YSiGeTaO$_8$ [I$\bar{4}$m2, No. 119] was studied in DFT-PBE, where its mean electron effective mass equals 1.81 m_e. GeN2OPb [Cm] was studied in PBEsol+D3(BJ) (remark: doubtful: it relaxed to a cell whose proportions differ from the given one's by over 8%), where its mean electron effective mass equals 0.16 m_e. Within r2SCAN+D3(BJ), Sb$_4$SSe$_2$Te$_3$ [Cm, No. 8] (remark: doubtful: the gap is so narrow that the bands may be inverted) is found to have a mean electron effective mass of 0.18 m_e. Within PBE+D3(BJ), a 2D sheet of O1-NiO$_2$ [P$\bar{3}$m1, No. 164] (layer count 2) is found to have a mean electron effective mass of 0.91 m_e. Within rev-vdW-DF2, a 2D sheet of PbI$_2$ [Cmce, No. 64] (layer count 3) is found to have a mean electron effective mass of 0.25 m_e. InGaSe2 [R3m] was studied in revPBE+D3(BJ), where its mean electron effective mass equals 0.08 m_e. Within rev-vdW-DF2, MoW$_3$Se$_2$Te$_6$ [Pmm2, No. 25] is found to have a mean electron effective mass of 0.53 m_e. In$_2$SeS [R3m, No. 160] was studied in PBE+D3(BJ), where its mean electron effective mass equals 0.11 m_e.